Computed values

CuSnIrS4 [Imma], (103) surface, ending in Cu over 2 S by r2SCAN -> vacuum work function 5.39 eV
As1 Cu1 O3 (0001) surface [R-3], outermost layer Cu, subsurface 3 O by r2SCAN -> vacuum work function 4.60 eV
Ge2 Ru2 Tb1 (001) surface [I4/mmm], outermost layer Tb, subsurface Ge by r2SCAN -> vacuum work function 2.40 eV
Bi1 Ca4 O1 P1 (100) surface [I4mm], outermost layer Bi1 Ca4 O1 P1, subsurface Bi1 Ca4 O1 P1 by r2SCAN -> vacuum work function 2.88 eV
antiperovskite Mn3IrN [Pm-3m], (100) surface, ending in MnIr over Mn2N by r2SCAN -> vacuum work function 4.63 eV
LaMgZn2 [Fm-3m], (100) surface, ending in 2 Zn over LaMg by r2SCAN -> vacuum work function 3.97 eV
perovskite MnVO3 (010) surface, outermost layer MnO, subsurface O by r2SCAN -> vacuum work function 3.90 eV
Ba3 Sn5 (110) surface [Cmcm], outermost layer Sn, subsurface Ba by r2SCAN -> vacuum work function 2.90 eV
C1 Sc3 (10-11) surface [R-3m], outermost layer half a plane of Sc, subsurface Sc and C by r2SCAN -> vacuum work function 2.94 eV
Y3Mg2Ir2PtZn [Amm2], (011) surface, ending in Mg over Ir by r2SCAN -> vacuum work function 3.72 eV
rhodium (Rh) [P6_3/mmc], (10-10) facet, outermost layer Rh, subsurface 2 Rh by r2SCAN -> vacuum work function 5.04 eV; vs lab value: Rh (Fm-3m): work function 4.65 eV (mean of literature values, surface cleanliness less certain)
Zr3Fe3GaGe2 [P-62m], (11-21) surface, ending in 2 Ge over 2 Zr by r2SCAN -> vacuum work function 4.31 eV
CaIrSi3 [I4mm], (001) surface, ending in Ca over Si by r2SCAN -> vacuum work function 2.46 eV
C3 Ti1 Zr2 (10-11) surface [P-3m1], outermost layer Zr, subsurface C and Zr by r2SCAN -> vacuum work function 2.86 eV
Ag1 La2 Si2 (20-1) surface [C2/m], outermost layer Si, subsurface La by r2SCAN -> vacuum work function 2.48 eV
Mn1 S4 Sc1 Zn1 (101) surface [Imma], outermost layer half a plane of S, subsurface Mn2Sc by r2SCAN -> vacuum work function 6.09 eV